Computed values

When orthorhombic AlBa3HO4 [Pnma] is calculated with r²SCAN, the elastic constant (C44) is 43.6 GPa, the elastic constant (C55) is 39.0 GPa and the elastic constant (C66) is 37.1 GPa.
We ran r²SCAN on monoclinic Hf3MgN6Sc2 [C2/m] and found that its elastic constant (C46) is 8.4 GPa.